First-principles data

Calculations on RuBe2 [P63/mmc] with r²SCAN (remark: the magnetic order is undecided) yield a largest atom-resolved magnetic moment of 0.32 μ_B, a magnetic polarization J of 0.13 T, an abs(P(EF)) of 18 % and a FM stabilisation energy against the most favourable competing order of 1 meV per magnetic atom.